When NbSeTe (P-6m2, #187) (shear strain of +1.5% between the [11-20] and [0001] directions) is calculated with LDA, the D(E) averaged from about 0.2 eV below to about 0.2 eV above EF is 1.065 states/eV per atom.